Computed values

Ru2MoAl7Co (space group Cm) was studied in PET-OMat-S (machine-learned potential) (remark: without LO-TO splitting), where its highest Γ-point phonon frequency equals 383 cm⁻¹.
HfSnSe4 (space group P-3m1) (+1% biaxial strain in the (0001) plane) was studied in optB88-vdW (remark: without LO-TO splitting), where its highest Γ-point phonon frequency equals 241 cm⁻¹.
monoclinic ordered SrZr0.5Ti0.5O3 (space group P21/c) was studied in rigid-ion Morse (force field) (remark: without LO-TO splitting), where its highest Γ-point phonon frequency equals 912 cm⁻¹.
monoclinic C3H6S (space group P21/c) (at 1.5 GPa) was studied in r2SCAN+D3(BJ) (remark: without LO-TO splitting), where its highest Γ-point phonon frequency equals 3133 cm⁻¹.
Within DFT-PBEsol, Mg2PbF6 (space group P-31m) (remark: without LO-TO splitting) is found to have a highest Γ-point phonon frequency of 454 cm⁻¹.
CoAuCu3In (space group P3m1) was studied in PET-OMat-S (machine-learned potential) (remark: without LO-TO splitting), where its highest Γ-point phonon frequency equals 206 cm⁻¹.
tetragonal Ba2Ag4InPb3 (space group P-4m2) was studied in DFT-HSE06 (remark: without LO-TO splitting), where its highest Γ-point phonon frequency equals 129 cm⁻¹.
Within PET-OMat-S (machine-learned potential), tetragonal YCd2Ga2 (space group I4/mmm) (remark: without LO-TO splitting) is found to have a highest Γ-point phonon frequency of 193 cm⁻¹.